Computed values

r²SCAN+rVV10 run on monoclinic Ba5Sb2O2 [C2/m] finished: distance to the next valence band = 0.14 eV
r²SCAN+rVV10 run on tetragonal Tl2SeBr4Cl2 [I4/mmm] finished: distance to the next valence band = 0.00 eV
r²SCAN+rVV10 run on monoclinic Tl4GeS4 [Cc] finished: distance to the next valence band = 0.06 eV
r²SCAN run on orthorhombic CsTeF5 [Pnma] finished: distance to the next valence band = 0.00 eV
r²SCAN run on monoclinic Ca2Te3O8 [C2/c] finished: distance to the next valence band = 0.00 eV
r²SCAN run on orthorhombic Ce2ThO6 [Immm] finished: distance to the next valence band = 0.01 eV
r²SCAN+rVV10 run on monoclinic Sb2Te2O7 [C2/m] finished: distance to the next valence band = 0.67 eV
r²SCAN run on Ca4Ti4GeSi3O20 [P1] finished: distance to the next valence band = 0.05 eV
r²SCAN+rVV10 run on SrY2Te4 [Pnma] finished: distance to the next valence band = 0.08 eV
r²SCAN run on trigonal RbHo(SO4)2 [P-3] finished: distance to the next valence band = 0.00 eV
r²SCAN+rVV10 run on Ac2SnCl2 [P-3m1] finished: distance to the next valence band = 0.00 eV
r²SCAN run on LiTaOsGe [F-43m] finished: distance to the next valence band = 0.00 eV
r²SCAN+rVV10 run on Tl3Dy2SbTe6 [C2/m] finished: distance to the next valence band = 0.94 eV
r²SCAN run on rhombohedral HoZnPO [R-3m] finished: distance to the next valence band = 0.00 eV
r²SCAN run on orthorhombic TaO(PO4) [Pnma] finished: distance to the next valence band = 0.00 eV
r²SCAN run on γ-K2CO3 finished: distance to the next valence band = 0.00 eV
r²SCAN+rVV10 run on RbKGeI4 [I4mm] finished: distance to the next valence band = 1.07 eV
r²SCAN run on monoclinic Mg5ZnO6 [C2/m] finished: distance to the next valence band = 0.25 eV
r²SCAN run on Ca5As2OS [Cmc21] finished: distance to the next valence band = 0.04 eV
r²SCAN+rVV10 run on C10H10FN2O2V [C2/c] finished: distance to the next valence band = 0.00 eV
r²SCAN+rVV10 run on monoclinic Tl3Ca2PaSe6 [C2/m] finished: distance to the next valence band = 0.72 eV
r²SCAN+rVV10 run on rhombohedral Sr4CeTh3P8 [R-3m] finished: distance to the next valence band = 0.00 eV
r²SCAN run on tetragonal Sr3Ti2O5F4 [I4/mmm] finished: distance to the next valence band = 0.02 eV
r²SCAN+rVV10 run on triclinic (C8H14N2)Br2 [P-1] finished: distance to the next valence band = 0.00 eV